* short-circuited stack of SrO-terminated SrRuO₃(001) bottom electrode, tetragonal P4mm PbTiO₃ (001) film and Au(001) top electrode, thickness 17 cation planes, TiO₂ ending, SrRuO₃ (cubic perovskite) and Au (fcc) strained to fit the film, abrupt monodomain, downward polarization reached by spontaneous reversal of an initially upward one: spin-polarized r2SCAN+rVV10 on geometries relaxed without spin (remark: the same calculation in HSE06 missed its lab check; the top electrode is strained by up to 5.7%; sensitive to the k-mesh; carriers spilled into the film in r2SCAN+rVV10, so barriers and fields reflect a pinned band edge, not the interface) electron injection barrier at the electrode from which the polarization points away 0.94 eV, electron SBH at the interface on the head side of the polarization vector -0.30 eV, φ_Bp at the interface where P points from the electrode into the film 1.03 eV, Φ_p (P pointing toward the interface) 2.26 eV
* [Fe(C₆H₅N₃)₂(H₂O)₄]3+ cation in aqueous media, octahedral, sextet, ligand bound by 2 ring N, protonated at ring N ×2; ligand, in any protonation state: benzotriazole: ωB97M-V/SMD//B3LYP-D4 with no outer waters net atomic charge of iron from intrinsic atomic orbitals 1.96 e, mean intrinsic atomic orbital charge per benzotriazole ligand 0.22 e, average IAO charge per water ligand 0.15 e, most positive IAO partial charge among the hydrogen atoms 0.458 e, spin population ρ_s(Fe) 4.38
* Mn-doped 2H-WSe₂ (P63/mmc) with 4.17% of W sites substituted (6.7×10²⁰ cm⁻³), bulk layered material, dopants in the neutral charge state, periodically repeated, pristine-host r2SCAN+rVV10 cell, C2v (mm2) point symmetry at the dopant site, without SOC: LAK on r2SCAN+rVV10 geometries (remark: not checked against measurements; another form is close in energy, and other methods may prefer it) ratio of doped to pristine conduction band velocity where E_F would lie with one electron per dopant, corrected for the array's zone folding 0.99, Bloch character of the unfolded conduction band at the filling level for one electron per dopant atom 83 %, Mn character of the CB (at E_F for 1 e⁻ per dopant) 2.6 %, projected weight of the undoped conduction band on the atom to be replaced, at the level one electron per dopant would reach 3.2 %
* ZrSiO₄ (space group I4₁/amd, no. 141), Hᵢ-Hᵢ complex, charge -1, spin 1/2, about C1 symmetry, nucleus: Zr with 8 O at 2.15 to 2.30 Å and 2 H at 2.29 to 2.46 Å, 3.63 Å from the atom with the most spin: r2SCAN on HSE06 geometries (remark: hardly checked against measurements for such a metal; this charge is never the stable one; the orbital term is left out, and may be large; the isotropic part lacks core polarization; in a test radical the isotropic part was over 25% off the all-electron value) ⁹¹Zr anisotropic hyperfine coupling constant b (A∥ = a + 2b) 6.04 MHz
* 4-layer GaS with stacking sequence AbbA-BccB-CbbC-AccA, stacking written from the bottom layer up, anion sites capitalized: HSE06 on r2SCAN+rVV10 geometries (remark: not checked against measurements) valence-band maximum (VBM) at Γ vs. vacuum above the slab -6.272 eV, VBM weight on layer 1 from the bottom 13 %, VBM weight on layer 2 from the bottom 37 %, VBM weight on layer 3 from the bottom 37 %, VBM weight on layer 4 from the bottom 13 %, CB edge position (M point) vs. top vacuum level -3.730 eV
* CH₃CH₂OH* + O* → CH₃CH₂O* + OH* on Ru(0001) (9.8 O/nm² precoverage), supercell area of 1.02 nm²: RPBE//rev-vdW-DF2 E_a,rev (from separately adsorbed products) 0.11 eV, transition-state energy relative to that on the clean surface, both referenced to the gas phase 0.63 eV
* the reaction TiI4* + Al* → TiI3* + AlI* on Al-terminated γ-TiAl(110) precovered with 17.5 Al per nm², 1.37 nm² cell: RPBE//rev-vdW-DF2 (remark: it binds differently on the clean surface; the clean surface's value is doubtful) transition-state energy relative to that on the clean surface, both referenced to the gas phase -0.50 eV
* amorphous phase of In-Ga-Zn-O with 4:1:1 cation stoichiometry, O atom (bonded to 2 In and 1 Ga; 3.11 Å from the defect) at an O vacancy (charge +2; the missing O was bonded to 2 In, 1 Ga and 1 Zn; nearest metals Zn at 2.2 Å, Ga at 2.3 Å, In at 2.5 Å, In at 2.5 Å and Ga at 3.2 Å): HSE06 on r2SCAN geometries (remark: such values missed their lab check; a learned potential made the glass; includes a lasting rearrangement of the glass) ¹⁷O C_Q 5.74 MHz
* InP (space group F4̄3m, no. 216), Be interstitial at the P-core 90° Shockley partial dislocation, Burgers vector 1/6⟨112⟩, line along ⟨110⟩, glide plane (111), core structure: glide set, with the double-period reconstruction, one defect per 16.7 Å of line: HSE06 on r2SCAN geometries (remark: the same calculation in r2SCAN missed its lab check in Si) binding energy to the dislocation (positive = attractive) for a mid-gap Fermi level, charge state 0 at the core and +2 in the bulk 1.14 eV
* the reaction Cu(hfac)* → Cu* + hfac* on Al/Cu-terminated θ-CuAl2(101), hfac: hexafluoroacetylacetonate: optB88-vdW//rev-vdW-DF2 (remark: the same calculation in rev-vdW-DF2 missed its lab check; the saddle has no imaginary mode on a rigid slab; the surface itself rearranges; the barrier may be far too high, as the path may not begin at the reactant's lowest pose) activation barrier relative to the adsorbed reactant 0.47 eV
* a-GaZnO (Ga:Zn = 5:1), O atom (bonded to 2 Ga and 1 Zn; 2.80 Å from the defect) at an O vacancy (charge +2; the missing O was bonded to 2 Ga and 1 Zn; nearest metals Ga at 1.6 Å, Ga at 2.4 Å, Zn at 2.8 Å, Ga at 3.4 Å and Ga at 3.6 Å): HSE06 on r2SCAN geometries (remark: such values missed their lab check; a learned potential made the glass) ¹⁷O C_Q 6.09 MHz
* a-GaZnO (Ga:Zn = 2:1), O atom (bonded to 2 Ga and 1 Zn; 3.38 Å from the defect) at interstitial H (charge -1; as H on metal; nearest metals Ga at 1.5 Å, Ga at 3.3 Å, Zn at 3.3 Å, Ga at 3.3 Å and Ga at 3.4 Å): LAK on r2SCAN geometries (remark: such values missed their lab check; a learned potential made the glass; usually not the lowest form at this charge; includes a lasting rearrangement of the glass) ¹⁷O C_Q 5.25 MHz
* Si0.5Ge0.5(100)-(2×1), with one H on each dimer atom, band of the C-C stretch of CH3 bonded to C (mixed with the N-C stretch of CH2 bonded to C and N; the lower in wavenumber of 2 such; 2 modes per cell) at the reacting site after the step Si-H* + Hf(NEtMe)4 → Si-Hf(NEtMe)3* + HNEtMe, 1.2 nm² cell: rev-vdW-DF2 (remark: one random arrangement of the alloy; the product may have lower forms) intensity-weighted average harmonic wavenumber 876 cm⁻¹
* m-HfO₂, S_O-F_O complex, charge 0, spin 1/2, on the O site with 3 Hf at a mean 2.08 Å and the O site with 3 Hf at a mean 2.08 Å, about C1 symmetry, nucleus: S with 4 Hf at 2.40 to 3.03 Å, 1 F at 2.63 Å and 2 O at 2.73 to 2.75 Å, part of the defect, 2.4 Å from the atom with the most spin: DD-PBE0 on HSE06 geometries (remark: this charge is never the stable one; the isotropic part lacks core polarization) ³³S Fermi contact hyperfine coupling -3.87 MHz, ³³S anisotropic hf interaction constant b (A_parallel = a_iso + 2b) 0.43 MHz
* clean GaSb(110) surface, etch step *GaCl + HCl(g) → *GaCl-Cl + H (on 1 Sb) (HCl splitting its H-Cl bond; once the site has reacted with 1 HCl), cell area 1.58 nm²: RPBE//r2SCAN+rVV10 (remark: not checked against measurements; a higher saddle may lie on the way; other bonds change too; the product isn't quite the equation's; the saddle covers only a later part of the step; the saddle covers only part of the step) back-reaction barrier 0.57 eV
* reaction Co(iPr-amd)2* → Co(CH3CH(CH3)NC(CH2)NCH(CH3)CH3)(iPr-amd)* + H* on Si-terminated CoSi2(111) precovered with 6.1 H per nm², 1.49 nm² cell, iPr-amd: N,N'-diisopropylacetamidinate: rev-vdW-DF2 (remark: this method missed its lab check on clean surfaces' barriers) activation barrier relative to the adsorbed reactant 0.85 eV
* bare rutile TiO₂(110), ordered monolayer of the phosphonic acid C12H11O3P (R-PO(OH)2 → RPO3H* + H*, R = biphenyl-4-yl, H* on a surface anion), 2.61 molecules/nm², 1 per cell: r2SCAN+rVV10 on rev-vdW-DF2 geometries (remark: this kind of calculation missed its lab check; sensitive to the slab's thickness; such changes were mostly too negative) work function shift relative to the uncoated surface, from the vacuum potential step in the absence of band bending -1.23 eV
* a-InGaZnO₄ terminated by OH at an areal density of 6.9 nm⁻², band of the bend of OH bonded to Al and In (the higher in wavenumber of 2 such; one mode per cell) at the reacting site after the step O-H* + AlMe3 → O-AlMe2* + CH4, 1.2 nm² surface cell: r2SCAN+rVV10 (remark: such values missed their lab check in r2SCAN+rVV10; one small patch, and a learned potential made the glass; the product may have lower forms) harmonic wavenumber 815 cm⁻¹
* a-InZnO (In:Zn = 1:2), O atom (bonded to 2 In and 2 Zn; 2.49 Å from the defect) at an O vacancy with two H 4.1 and 4.2 Å away (charge 0; as two H on metals; the missing O was bonded to 4 In; the metals nearest to the vacant site are In at 2.3 Å, In at 2.6 Å, In at 2.6 Å, In at 2.8 Å and Zn at 3.0 Å): DFT (r2SCAN) (remark: such values missed their lab check; a learned potential made the glass) ¹⁷O C_Q 2.87 MHz, quadrupolar asymmetry parameter η_Q 0.09
* dissociation of adsorbed MoO₂Br₂ into adsorbed MoOBr₂ and O on CO-precovered Mo(321) (7.2 CO per nm²), supercell area of 1.11 nm²: r2SCAN+rVV10//rev-vdW-DF2 (remark: the same calculation in rev-vdW-DF2 missed its lab check on clean surfaces' barriers; the layer rearranges into a higher form than its reference, and a lower one may exist) transition-state level on the energy profile, with the gas-phase reactant as zero -4.39 eV, transition-state energy relative to that on the clean surface, both referenced to the gas phase 2.57 eV
* [Ge(C₂H₃O₂)₂(OH)₄]²⁻(aq), octahedral, singlet, ligand bound by 2 carboxyl O; ligand, in any protonation state: acetate: ωB97M-V/SMD//B3LYP-D4 with no outer waters highest occupied molecular orbital (HOMO) energy -9.893 eV, E_LUMO (possibly a diffuse state) 0.920 eV, implicit-solvent free energy of solvation -856.3 kJ/mol, dipole moment in the center-of-mass frame 9.00 D
* CCHC on the (111) surface of iridium precovered with 5.8 oxygen atoms per nm², supercell area of 1.03 nm²: rev-vdW-DF2 d_min(C–Ir), adsorbate C to surface Ir 1.96 angstrom, C-C bond length of the adsorbed species 1.46 angstrom, intra-adsorbate C–H bond length 1.09 angstrom
* Ru(CH3C(CH)C(CH2)CH3) adsorbed on Ru/Si-terminated CsCl-type RuSi(110) precovered with 14.4 Si per nm², supercell area of 0.97 nm²: r2SCAN+rVV10//rev-vdW-DF2 (remark: the same calculation in rev-vdW-DF2 missed its lab check on clean surfaces; the surface itself rearranges; an adsorbed state may be short-lived) E_f [reference phases: Ru(s), CH₄(g), H₂(g)] 5.05 eV
* 3C-SiC (space group F-43m), interstitial Si, 3C polytype, charge +3, spin 1/2, about C3v symmetry, nucleus: Si with 4 C at 1.81 to 2.01 Å and 1 Si at 2.40 Å, 2.4 Å from the atom with the most spin, mean of 3 alike: r2SCAN on HSE06 geometries (remark: the cell is far too small for this state; the isotropic part lacks core polarization) isotropic hyperfine interaction with the ²⁹Si nucleus -9.27 MHz, axial spin-dipolar term b of the ²⁹Si A-tensor (A∥ = a_iso + 2b) -2.95 MHz